We ran HSE06 on the (Hf_Ga–Mg_Ga) defect complex in β-gallium sesquioxide (charge +1, spin 1/2, on the Ga site with 6 O at a mean 2.00 Å and the Ga site with 6 O at a mean 2.00 Å, about C1 symmetry, nucleus: O with 3 Ga at 1.84 to 1.96 Å, 3.03 Å from the atom with the most spin) and found that its p contribution to the site's PAW-sphere spin magnetisation is 0.020 electrons.
We ran HSE06 on the (C_N–Mg_Al) defect complex in wurtzite aluminium nitride (charge -1, spin 1/2, about C3v symmetry, nucleus: N with 4 Al at 1.88 to 1.92 Å, 2.94 Å from the atom with the most spin, mean of 3 alike) and found that its p contribution to the site's PAW-sphere spin magnetisation is 0.027 electrons.